DFT results

* TaV<sub>4</sub>W<sub>17</sub>SnAs [I4mm, tetragonal]: r2SCAN meta-GGA volume per atom 16.1 A^3/atom
* Ta<sub>6</sub>Ga<sub>2</sub>Ge<sub>9</sub>As [C2, monoclinic], (001) face: r2SCAN meta-GGA E<sub>surf</sub> 1.42 J/m²
* Zn<sub>2</sub>GeTe<sub>4</sub> [P-3m1, trigonal]: r2SCAN+rVV10 theoretical bandgap 0.00 eV
* GdTiSiO<sub>5</sub> [Pbam, orthorhombic]: r2SCAN+U theoretical smallest direct gap 0.83 eV
* Ti<sub>3</sub>O [P6<sub>2</sub>22, hexagonal], (11-20) face: r2SCAN meta-GGA E<sub>surf</sub> 2.06 J/m²
* Ca<sub>2</sub>SiO<sub>4</sub> (dicalcium silicate) [Pna2<sub>1</sub>, orthorhombic]: r2SCAN meta-GGA crystallographic density D<sub>x</sub> 3.17 g/cm3, energy above the lowest-energy combination of other phases 21 meV per atom, E<sub>coh</sub> per atom 6.19 eV per atom [experiment: density 3.14 g/cm³ (α'L)]
* Ba8MgSc3Nb4O24 [Pm-3m]: r2SCAN meta-GGA theoretical bandgap 0.00 eV
* ScNiAl [Imma]: r2SCAN meta-GGA incompressibility 122 GPa
* SrCdB<sub>8</sub>O<sub>14</sub> [Pmn2<sub>1</sub>, orthorhombic]: r2SCAN meta-GGA rigidity modulus 120 GPa, modulus of elasticity in tension 283 GPa
* TiVO3 [R3c]: r2SCAN+U largest local moment 1.96 μB, magnetization 0.00 T, energy change from FM to the most stable non-FM ordering -58 meV per magnetic atom
* Ru3Pt [R-3m], no spin: r2SCAN meta-GGA heat of formation 0.01 eV per atom
* Mn<sub>5</sub>Pt<sub>6</sub>Sb<sub>5</sub> [I-4, tetragonal], (120) face: r2SCAN meta-GGA E<sub>surf</sub> 1.00 J/m²